Calculated properties

amorphous 3:1:2 indium-gallium-zinc oxide, O atom (bonded to 3 In and 1 Ga; 2.83 Å from the defect) at an O vacancy holding two H (charge 0; as two H on metals; the missing O was bonded to 1 In and 2 Zn; nearest metals Zn at 2.0 Å, In at 2.0 Å, Zn at 2.3 Å, In at 3.2 Å and Ga at 3.5 Å) | LAK on r²SCAN geometries (remark: such values missed their lab check; a learned potential made the glass) | nuclear quadrupole coupling constant C_Q of ¹⁷O 2.80 MHz
AlAs, defect pair of H in an interstitial position and H in an interstitial position, charge 0, atom: Al with 4 As at 2.45 to 2.49 Å, 2.3 Å from the defect | PBEsol ΔSCF on r²SCAN geometries (remark: such values missed their lab check, which had only other elements; one k-point can split like atoms by about 0.3 eV) | Al 2p core-level binding energy shift from the defect-free crystal 0.04 eV
amorphous 2:1:3 indium-gallium-zinc oxide, Zn atom (bonded to 4 O; 3.56 Å from the defect) at an O vacancy holding one H (charge +1; as H on metal; the missing O was bonded to 2 In and 1 Ga; nearest metals In at 2.1 Å, In at 2.3 Å, Ga at 2.7 Å, Zn at 3.0 Å and Ga at 3.2 Å) | LAK on r²SCAN geometries (remark: such values missed their lab check; a learned potential made the glass; includes a lasting rearrangement of the glass) | electric quadrupole interaction constant C_Q(⁶⁷Zn) 22.6 MHz
a-Ga-Zn-O (cation ratio Ga:Zn = 1:5), O atom (bonded to 3 Zn at 1.85 to 1.88 Å), defect-free, quenched sample 3 | HSE06 on r²SCAN geometries (remark: such values missed their lab check; a learned potential made the glass) | nuclear quadrupole coupling constant C_Q of ¹⁷O 5.00 MHz